First-principles data

crystal & symmetry & system & method & γ_surf [J/m2] \\
\hline
cubic Sc₆Ga₂N & Fm3̄m & (111) slab, 15.0 Å film & r²SCAN+rVV10 & 1.5 \\